At the HISS level, a 2D sheet of Cl2O2Os (space group I4/mmm) (2L) (remark: doubtful) shows a total magnetic moment per atom of 0.22 Bohr magnetons per atom.
At the HISS level, the (110) surface of La2O (space group P4/mmm) (12.8 Å film) (remark: doubtful: it includes the strain energy of another functional's geometry) shows a specific surface energy of 0.61 J m⁻².
At the HSE06 level, CoCu4Pt3 (space group C2) shows a calculated band gap of 0.00 eV.
At the r2SCAN+SOC level, N3WY (space group C2/m) shows an orientationally averaged effective hole mass (harmonic average) of 1.349 m0.
At the vdW-DF3-opt1 level, a P_{Te} center (3-fold site) in Bi2GeTe4 (space group R-3m) (substituted fraction x = 1/16) shows a calculated largest eigenvalue gap in the neighborhood of the Fermi level of 0.503 eV and a calculated energy separation between the highest filled and lowest empty states of 0.000 eV. In experiments on undoped Bi2GeTe4 (R-3m), the band gap is 0.18 eV.
At the r2SCAN+rVV10 level, a neutral V_{B} center in B2Nb3Ru5 (space group P4/mbm) (40-atom supercell) shows an electronic DOS in a window of about ±0.4 eV centered on the Fermi energy of 0.319 states/eV per atom.
At the r2SCAN level, a Ge_{Sn} center (site 4 of 5) in AuCu6Sn5 (space group Pm) (substituted fraction x = 1/10) shows an average of the 6 shortest interatomic distances from the doping site of 2.522 angstrom and a relative change in volume per atom of -3.592 %.
At the PET-OMat-S (machine-learned potential) level, a neutral P-on-As antisite in a sheet of AsP5 (30-atom cell, As-rich) shows an energy of formation of -0.18 eV.
According to BEEF-vdW, a Ta_{Nb} center (3-fold site) in CCuNb2S2 (space group P3m1) (substituted fraction x = 1/8) has an electronic DOS in a window of about ±0.4 eV centered on the Fermi energy of 0.279 states/eV per atom.
According to HSE06, the (010) surface of Mg5Rh6Bi (space group Cmmm) (19.8 Å film) has an electronic DOS in a window of about ±0.2 eV centered on the Fermi energy of 0.299 states/eV per atom.
According to LDA, the (110) surface of TiMnFePt (space group F-43m) (8.5 Å film) has an electronic DOS in a window of about ±0.2 eV centered on the Fermi energy of 0.933 states/eV per atom, a DOS spin polarization near E_F of 12.24 % and a maximum local spin moment of 3.376 μ_B.
At the r2SCAN level, CoGaSn (space group Ima2) shows an average distance from Ga to its 15 nearest neighbors of 3.014 angstrom.
At the HISS level, the (100) surface of CoPt4Ni4 (space group I4/mmm) (4.0 Å film) (remark: doubtful) shows a work function Φ of 4.56 eV.
At the HLE16 level, MgS8V4(001) surface (space group F-43m) (14.6 Å thin film) (remark: doubtful: so small a gap may close between the k-points) shows a calculated band gap of 0.02 eV.
According to r2SCAN, zircon-type CrO4Sm has a formation energy of -2.69 eV per atom.
According to HSE06, IrPt8 (space group I4/mmm) (remark: doubtful: it includes the strain energy of another functional's geometry) has a formation energy of 0.04 eV per atom.
At the r2SCAN level, a Cu_{Ge} center in GeHf2 (space group I4/mcm) (substituted fraction x = 1/8) shows an electronic DOS in a window of about ±0.4 eV centered on the Fermi energy of 0.577 states/eV per atom.
According to DSH, a neutral V_{N} center (next to 3 Mg and 3 Mo) in MgMo2N4Zn (space group P-3m1) (32-atom supercell) has a calculated largest eigenvalue gap in the neighborhood of the Fermi level of 0.291 eV, a calculated energy separation between the highest filled and lowest empty states of 0.291 eV, a total spin moment per cell of 1 μ_B and a maximum local spin moment of 0.391 μ_B.
At the HSE06 level, a S_{O} center (site 2 of 4) in Ba4O10Ti3 (space group Fmm2) (substituted fraction x = 1/20) (remark: doubtful: it includes the strain energy of another functional's geometry) shows a ΔE_sub of 1.68 eV.
At the SOGGA level, Hg4S5Zn(100) surface (space group I-4m2) (4.1 Å thin film) shows a CBM depth below vacuum of 4.08 eV.
According to r2SCAN+D3(BJ)-ATM, a 2D sheet of PtS2Se2Sn has a calculated largest eigenvalue gap in the neighborhood of the Fermi level of 1.138 eV and a calculated energy separation between the highest filled and lowest empty states of 1.138 eV.
According to r2SCAN+rVV10, Al4In4SSe7 (space group Pm) has a formation energy of -0.75 eV per atom.
At the LDA level, a neutral V_{Se} center in a sheet of ClScSe (pure-element reservoirs, 36-atom supercell) (remark: doubtful: it includes the strain energy of another functional's geometry) shows an energy of formation of 3.96 eV.
According to GAM, the (0001) surface of Ti3Nb2Al2 (space group R-3m) (6.7 Å film) has a work function Φ of 3.09 eV.
At the r2SCAN+SOC level, the (010) surface of Ag2ZnSiS4 (space group Pmn21) (13.8 Å film) (remark: doubtful: it includes the strain energy of another functional's geometry) shows a specific surface energy of 0.26 J m⁻².
According to HSE06+D3(BJ), a neutral V_{B} center in AlBNP (space group R3m) (64-atom supercell) (remark: doubtful) has a calculated largest eigenvalue gap in the neighborhood of the Fermi level of 0.404 eV, a total spin moment per cell of 0.500 μ_B and a maximum local spin moment of 0.074 μ_B.
According to r2SCAN+SOC, TiVS3 (space group P21/m) has an electronic DOS in a window of about ±0.4 eV centered on the Fermi energy of 0.637 states/eV per atom.
At the BLYP level, CdPb2SeTe2(11-20) surface (space group P3m1) (10.9 Å thin film) shows an ionization potential of 4.63 eV.
At the PET-OMat-S (machine-learned potential) level, Al4PtRu3 (space group P4/mmm) shows an atomic volume of 13.8 Å3/atom.
According to OFR2, Co2Ni3Pt (space group R-3m) has a total magnetic moment per atom of 0.99 Bohr magnetons per atom.
According to MACE-MPA-0 (machine-learned potential), BiI6In2Na (space group R3) has a G_H of 2.78 GPa, an aggregate Young's modulus Y (VRH) of 7.66 GPa, an elastic tensor component C11 of 16.00 GPa, an elastic tensor component C12 of 11.53 GPa, an elastic tensor component C13 of 8.39 GPa and an elastic tensor component C33 of 10.90 GPa.
According to PBEsol, the (010) surface of Zr5NbC6 (space group C2/m) (4.9 Å film) has a work function Φ of 3.34 eV.